Calculated properties

SiO2 on polar 4H-SiC surfaces, C dangling bond (backed by three Si) with added NH2 (charge 0; 0.6 Å into the amorphous SiO2 from the interface at the C face (000-1) of 4H-SiC; nearest its centre are N at 0.3 Å, H at 1.0 Å and H at 1.0 Å) in a stack by PBEsol on HSE06 geometries (remark: atoms' shifts narrowly missed their lab check; one small model of the interface) → initial-state C 1s binding energy shift due to the defect, for a single atom 1.3 Å from the defect centre 0.81 eV, initial-state Si 2p binding energy shift due to the defect, for a single atom 2.5 Å from the defect centre -0.04 eV, initial-state Si 2p binding energy shift due to the defect, for a single atom 2.6 Å from the defect centre -0.10 eV, initial-state O 1s binding energy shift due to the defect, for a single atom 2.7 Å from the defect centre 0.10 eV, initial-state Si 2p binding energy shift due to the defect, for a single atom 2.8 Å from the defect centre -0.02 eV, initial-state O 1s binding energy shift due to the defect, for a single atom 2.8 Å from the defect centre 0.05 eV